Be$_3$Cd$_4$O$_{12}$Si$_3$Te in P-43n | DFT-r2SCAN (remark: signs depend on the cell's orientation) | piezoelectric matrix element d$_{14}$ (strain-charge form): 3.9 pC/N
CdMgO$_2$ in R3m | DFT-r2SCAN (remark: signs depend on the cell's orientation) | piezoelectric matrix element d$_{15}$ (strain-charge form): 15.4 pC/N | piezoelectric matrix element d$_{22}$ (strain-charge form): 5.5 pC/N | piezoelectric matrix element d$_{31}$ (strain-charge form): 3.9 pC/N | piezoelectric matrix element d$_{33}$ (strain-charge form): -6.3 pC/N
ordered inverse spinel magnesium indate in P4$_1$22 | DFT-r2SCAN (remark: signs depend on the cell's orientation) | piezoelectric matrix element d$_{14}$ (strain-charge form): -0.1 pC/N
thallium(I) nitrite in P3$_1$21 | DFT-r2SCAN (remark: signs depend on the cell's orientation) | piezoelectric matrix element d$_{11}$ (strain-charge form): -6.9 pC/N | piezoelectric matrix element d$_{14}$ (strain-charge form): 7.3 pC/N